When the band of the bend of OH bonded to Ga and In (the 2nd highest in wavenumber of 3 such; one mode per cell) at the reacting site before the step O-H* + AlMe3 → O-AlMe2* + CH4 on amorphous InGaZnO4 surface carrying 6.9 × 10¹⁴ OH/cm² (1.2 nm² supercell) is calculated with rev-vdW-DF2 (remark: not checked against measurements; one small patch, and a learned potential made the glass), the integrated IR absorption intensity per cell, polarised along the surface normal is 8.4 km/mol. When the band of the Si-O stretch of OH bonded to Si (the lower in wavenumber of 2 such; 3 modes per cell) at the reacting site after the step Ge-O-H* + HfCl4 → Ge-O-HfCl3* + HCl (earlier: GeCl4 binds at O-H and loses Cl as HCl, then H2O replaces the grafted group's Cl with OH, releasing HCl (three times)) on alpha-cristobalite SiO2 (101) surface carrying 4.9 × 10¹⁴ single silanols/cm² (1.6 nm² supercell) is calculated with PBEsol (remark: not checked against measurements; the product may have lower forms), the integrated IR absorption intensity per cell, polarised along the surface normal is 220 km/mol. When the band of the antisymmetric Ge-H stretch of GeH3 bonded to Si (one mode per cell) at the reacting site after the step GeH4(g) → GeH3* + H* (at the two atoms of one dimer (bare Si and bare Si)) on bare Si0.75Ge0.25(001)-2×1 (2.4 nm² supercell) is calculated with r2SCAN+rVV10 (remark: not checked against measurements; the product may have lower forms), the integrated IR absorption intensity per cell, polarised along the surface normal is 0.1 km/mol. We ran PBEsol on the band of the rock of SiH2 bonded to two Ge (one mode per cell) at the reacting site before the step SiH2* → Si* + H2(g) (bridging the two atoms of one dimer (Ge and Ge)) on otherwise H-covered Si(001)-2×1, with its top layer of Ge (2.4 nm² cell) (remark: not checked against measurements) and found that its integrated IR absorption intensity per cell, polarised along the surface normal is 0.0 km/mol. We ran r2SCAN+rVV10 on the band of the Ir-H stretch of IrH bonded to 9 Ir (one mode per cell) at the reacting site before the step Br* + H* → HBr (earlier: HBr dissociates at a bond to H) on bare Ir(111) (1.0 nm² cell) (remark: not checked against measurements) and found that its integrated IR absorption intensity per cell, polarised along the surface normal is 1.0 km/mol. When the band of the Si-O stretch of O bonded to three Al and Si (mixed with the symmetric Al-O stretch of O bonded to three Al and Si; one mode per cell) at the reacting site after the step SiMe2(NMe2)2 → SiMe2(NMe2)* + NMe2* on adsorbate-free (0001) surface of the α polymorph of Al2O3 (1.4 nm² supercell) is calculated with PBEsol (remark: not checked against measurements; other bonds also changed, which the equation doesn't show; the product may have lower forms; rough, from few k-points), the in-plane IR intensity per cell (x + y) is 29 km/mol. We ran r2SCAN+rVV10 on the band of the bend of OH bonded to two Hf (the 2nd highest in wavenumber of 3 such; 3 modes per cell) at the reacting site before the step O-H* + MoO2Cl2 → O-MoO2Cl* + HCl on hydroxylated monoclinic HfO2(001) (bridging OH density 7.6 nm⁻²) (1.1 nm² supercell) (remark: not checked against measurements) and found that its integrated IR absorption intensity per cell, polarised along the surface normal is 43 km/mol. We ran r2SCAN+rVV10 on the band of the symmetric N-H stretch of weakly hydrogen-bonded NH2 bonded to Al (6 modes per cell) on AlN(0001) surface with 75% of the surface Al sites terminated by NH2 and 25% by NH3 (1.0 nm² supercell) (remark: not checked against measurements; the slab has an unscreened polarization field) and found that its integrated IR absorption intensity per cell, polarised along the surface normal is 0.2 km/mol. When the band of the rock of CH3 bonded to two Ru (the lower in wavenumber of 2 such; one mode per cell) at the reacting site after the step AlMe3 → AlMe2* + Me* on bare Ru(0001) (1.0 nm² cell) is calculated with rev-vdW-DF2 (remark: not checked against measurements; the product may have lower forms), the integrated IR absorption intensity per cell, polarised along the surface normal is 0.0 km/mol. When the band of the bend of GeH bonded to three Ge (4 modes per cell) at the reacting site before the step GeH3* → GeH* + H2(g) (at two bonded surface atoms (Ge-GeH3 and Ge-H)) on otherwise H-saturated Ge(110) surface (1.4 nm² supercell) is calculated with PBEsol (remark: not checked against measurements), the integrated IR absorption intensity per cell, polarised along the surface normal is 2.0 km/mol. When the band of the Hf-N stretch of N bonded to two C and Hf (mixed with the rock of CH3 bonded to N; one mode per cell) at the reacting site after the step Hf(NMe2)4 → Hf(NMe2)3* + NMe2* on adsorbate-free GaN(10-10) (1.0 nm² supercell) is calculated with PBEsol (remark: not checked against measurements; the product may have lower forms), the integrated IR absorption intensity per cell, polarised along the surface normal is 16 km/mol. We ran r2SCAN+rVV10 on the band of the C-N stretch of N bonded to C and Mo (mixed with the Mo-N stretch of N bonded to C and Mo; the higher in wavenumber of 2 such; one mode per cell) at the reacting site after the step N-H* + Mo(NtBu)2(NMe2)2 → N-Mo(NtBu)2(NMe2)* + HNMe2 on β-Si3N4(0001) with 6.0 NH2 and 6.0 NH per nm² (1.5 nm² cell) (remark: not checked against measurements; the product may have lower forms) and found that its integrated IR absorption intensity per cell, polarised along the surface normal is 54 km/mol. When the band of the bend of OH bonded to two Zr (the 3rd highest in wavenumber of 4 such; one mode per cell) at the reacting site after the step O-H* + HfCl4 → O-HfCl3* + HCl on hydroxylated monoclinic ZrO2(001) (bridging OH density 7.5 nm⁻²) (1.1 nm² supercell) is calculated with PBEsol (remark: not checked against measurements; the product may have lower forms; rough, from few k-points), the in-plane IR intensity per cell (x + y) is 130 km/mol. We ran PBEsol on the band of the C-H stretch of CH3 bonded to Mo and Si (the 2nd highest in wavenumber of 3 such; one mode per cell) at the reacting site before the step F* + SiMe3* → SiMe3F (earlier: SiMe3F dissociates at its bond to F) on bare (110)-oriented Mo (1.1 nm² supercell) (remark: not checked against measurements) and found that its integrated IR absorption intensity per cell, polarised along the surface normal is 0.0 km/mol.